DFT results

We ran r²SCAN on NbVNi2 [P4/mmm, no. 123] and found that its net magnetization is 0.00 Bohr magnetons per atom. When KCu4F8 [C2/m, no. 12] is calculated with r2SCAN+U, the net magnetization is 0.23 Bohr magnetons per atom.